HSE06 run on Zn₂CdBeS₄ [R3m], neutral Zn-on-Be antisite defect (Zn_Be), 32-atom cell, μ_i = μ_i(pure element) (remark: doubtful: it includes the strain energy of another functional's geometry) finished: ΔE_f = 0.03 eV
PBEsol run on YFe4Sn6 [I-42m], (001) surface, 14.1 Å film (remark: doubtful) finished: electron work function = 4.57 eV
PBEsol run on Ge₂C [I4̄m2], N replacing C (N_C), 25% N substitution finished: DOS near E_F (about ±0.4 eV) = 0.195 states/eV per atom
HSE12s+SOC run on MoTa₃Si₂ [Fmm2], (110) slab, 6.5 Å thin film finished: electron work function = 4.14 eV
HSE06 run on IrRh3 [Pmmm] finished: DOS near E_F (about ±0.2 eV) = 0.919 states/eV per atom, average electron speed at the Fermi level = 5.808 10⁵ m/s
optPBE-vdW run on Cu₄AgNi₃ [Pmm2] finished: ΔH_f = 0.08 eV atom⁻¹
r²SCAN run on AlPt₃ [P4/mbm], Ru replacing Pt (Ru_Pt) (site 1 of 3), site fraction 1/24 finished: DOS near E_F (about ±0.4 eV) = 0.584 states/eV per atom
SevenNet-0 (machine-learned potential) run on AlAgAu₁₄ [P4/mmm], neutral Au vacancy (V_Au) (site 3 of 5), 32-atom cell, μ_i = μ_i(pure element) finished: ΔE_f = 0.28 eV
PBEsol run on ZrRhCuSi2 [I-4m2], neutral Zr-on-Cu antisite, 25-atom cell, from the pure elements finished: ΔE_f = 0.50 eV
HSE06 run on NiCo₂TiSi₅ [P3m1], Mn replacing Ti (Mn_Ti), site fraction 1/4 finished: DOS near E_F (about ±0.4 eV) = 0.275 states/eV per atom, spin polarization near E_F = 2.40 %, M_tot per cell = 2.207 μ_B, highest spin moment of any atom = 3.539 μ_B
HSE06+D3(BJ) run on WSTe [Imm2], 2D form, 2-layer finished: IP = 5.13 eV
optB88-vdW run on ordered WSi₁.₅Ge₀.₅ [Amm2] (remark: doubtful: it includes the strain energy of another functional's geometry) finished: ΔH_f = 0.03 eV atom⁻¹
HSE06 run on PdVZr₂N [P4/mmm], C replacing N (C_N), site fraction 1/6 (remark: doubtful: the cells may be in different spin or electronic states, so their differences needn't come from the stated change) finished: substitutional energy = -0.34 eV
rev-vdW-DF2 run on In₄Ti₅, (110)-oriented slab, film thickness ~7 Å finished: DOS near E_F (about ±0.2 eV) = 1.371 states/eV per atom
OFR2 run on TaCo7 [Fm-3m] finished: DOS near E_F (about ±0.4 eV) = 0.954 states/eV per atom, spin polarization near E_F = -67.73 %, highest spin moment of any atom = 2.009 μ_B
LDA run on InGa4Al3As8 [Pm], Cd substituting for Ga (site 4 of 4), 1 in 16 (remark: doubtful: it includes the strain energy of another functional's geometry) finished: substitutional energy = 1.12 eV
PET-OMAD-S (machine-learned potential) run on HfSc2Ru2Ga [I4/mmm] finished: ΔH_f = -0.65 eV atom⁻¹
PBE0 run on Ga₃Al₂NP₄ [C2] finished: computed band gap E_g = 2.95 eV
r2SCAN+SOC run on Al₂ZnAu₂La [P3̄m1], (112̄0) slab, 4.4 Å thin film (remark: doubtful: it includes the strain energy of another functional's geometry) finished: surface energy γ = 1.10 J/m2
r2SCAN+SOC run on Si2CSn [Fmm2], (100) surface, 12.8 Å film finished: IP = 4.90 eV
HSE06 run on CsClF₆ [R3̄m], (112̄0) slab, 11.4 Å thin film finished: computed min. direct gap = 4.182 eV
r²SCAN run on Mg₃BN₃ [P4/mmm], C replacing B (C_B), site fraction 1/8 finished: lattice constant a = 3.107 Å, length of lattice vector c = 7.794 Å, average of the 2 shortest interatomic distances from the doping site = 1.231 Å, change in average atomic volume = 0.781 %
r²SCAN run on Mo₃Ti₅ [Pmm2], neutral Mo-on-Ti antisite defect (Mo_Ti) (site 4 of 4), 32-atom simulation cell finished: mean radial shift ⟨Δr⟩ of the defect's first neighbours (negative if inward) = -0.022 Å, max. displacement of host atoms = 0.126 Å
HSE03 run on MgCd3S2Se2 [R3m], (11-20) surface, 8.4 Å film finished: computed min. direct gap = 2.479 eV
LAK run on Ni₂PdPtSi₂Ge₂ [Pm] finished: DOS near E_F (about ±0.4 eV) = 0.306 states/eV per atom
r²SCAN run on Ag₃Au₁₂Pd [P4/mmm], neutral Ag vacancy (V_Ag) (site 1 of 2), 32-atom cell, μ_i = μ_i(pure element) finished: ΔE_f = 0.64 eV
PBEsol run on cubic NaO₃Cl, (001) slab, 9.9 Å thin film finished: EA = 1.34 eV
v2-sregTM run on AlIn₆Mg₅ [Immm], neutral Mg-on-In antisite defect (Mg_In) (next to 1 Al, 4 In and 7 Mg), 36-atom simulation cell finished: DOS near E_F (about ±0.4 eV) = 0.407 states/eV per atom
r²SCAN run on GaAl₂In₂P₄As [Imm2] finished: average distance from Ga to its 4 nearest neighbors = 2.406 Å
HISS run on CoNiCu2 [R-3m], (11-20) surface, 3.7 Å film (remark: doubtful: the cells may be in different spin or electronic states, so their differences needn't come from the stated change) finished: net magnetic moment μ = 0.78 μ_B/atom
HSE06 run on Al2PAs [R3], Ge substituting for Al (site 3 of 4), 1 in 16 finished: M_tot per cell = 1 μ_B, highest spin moment of any atom = 0.109 μ_B
PBEsol run on SnGeSeTe [Cc], (010) surface, 4.2 Å film finished: IP = 4.72 eV